(10-10)-oriented Zr2CoGa3 surface (space group P6_3/mmc), 4.5 Å film; HSE06 hybrid DFT (remark: doubtful); spin polarisation near the Fermi level -20.64 %
NiCu5Al4 (space group P3m1), Sn-on-Al substitution (site 1 of 4), 8.33% Sn; HSE06 hybrid DFT; spin polarisation near the Fermi level -5.48 %; highest spin moment of any atom 1.195 μ_B
(110)-oriented FeCoPdNi surface (space group P4mm), 3.6 Å film; HSE06 hybrid DFT (remark: doubtful); spin polarisation near the Fermi level -32.40 %
(001)-oriented MgFe4Sn6 surface (space group I-42m), 9.5 Å film; optB88-vdW (remark: doubtful); spin polarisation near the Fermi level -38.63 %
TaMn4Zn (space group F-43m), neutral antisite Zn on the Ta sublattice, 24-atom cell; BLYP; spin polarisation near the Fermi level 14.73 %
L10 titanium aluminide, Fe-on-Al substitution, 25% Fe; HSE06 hybrid DFT; spin polarisation near the Fermi level 13.55 %; net magnetic moment of the simulation cell (spin only) 1.059 μ_B; highest spin moment of any atom 3.189 μ_B
Cu2Ni5 (space group C2/m); GGA-PBEsol; spin polarisation near the Fermi level -46.84 %; highest spin moment of any atom 0.514 μ_B
(110)-oriented Heusler MnRu2Ga surface, 4.2 Å film; GGA-PBEsol (remark: not the ground state); spin polarisation near the Fermi level 20.73 %; highest spin moment of any atom 2.931 μ_B
(110)-oriented MnRuNiGa surface (space group F-43m), 4.1 Å film; GGA-PBEsol (remark: doubtful); spin polarisation near the Fermi level 44.78 %
(11-20)-oriented Co6PdNi surface (space group P3m1), 5.0 Å film; r²SCAN+rVV10 (remark: doubtful); spin polarisation near the Fermi level -72.94 %
(010)-oriented Zr2CrN3 surface (space group Immm), 9.0 Å film; GGA-PBEsol (remark: doubtful); spin polarisation near the Fermi level -53.00 %
orthorhombic MnNiGe (space group Pnma), (010) surface, 7.3 Å film; GGA-PBEsol; spin polarisation near the Fermi level -27.50 %; highest spin moment of any atom 3.433 μ_B